According to PBEsol, the band of the twist of CH2 bonded to C and Si (mixed with the rock of CH3 bonded to C; the lower in wavenumber of 2 such; one mode per cell) at the reacting site after the step Si-H* + Si(nPr)Cl3 → Si-Si(nPr)Cl2* + HCl on H–Si(100)(2×1) with one Si–H bond per dimer atom (computational cell 1.2 nm² in area) (remark: not checked against measurements; the product may have lower forms) has an infrared intensity I_⊥ (per cell, field perpendicular to the surface plane) of 5.0 km/mol.
According to PBEsol, the band of the O-H stretch of OH bonded to Si (one mode per cell) at the reacting site after the step O-H* + (O)2HfCl2* → (O)3HfCl* + HCl (earlier: HfCl4 binds at O-H and loses Cl as HCl, then the grafted group loses Cl as HCl to another O-H) on amorphous SiO₂ with 4.1 OH/nm² (computational cell 1.5 nm² in area) (remark: not checked against measurements; one small patch, and a learned potential made the glass; the product may have lower forms; rough, from few k-points) has an I_IR per cell (in-plane, x + y) of 46 km/mol.
According to PBEsol, the band of the rock of CH3 bonded to N (the 3rd highest in wavenumber of 4 such; one mode per cell) at the reacting site after the step N-H* + SiMe3(NMe2) → N-SiMe2(NMe2)* + CH4 on β-Si3N4(0001) with 6.0 NH2 and 6.0 NH per nm² (1.5 nm² cell) (remark: not checked against measurements; the product may have lower forms; rough, from few k-points) has an I_IR per cell (in-plane, x + y) of 0.2 km/mol.